Computed values

MACE-MPA-0 (machine-learned potential) predicts that hafnium monosilicide [Cmcm] (remark: without LO-TO splitting) has a top zone-centre optical mode of 377 cm-1.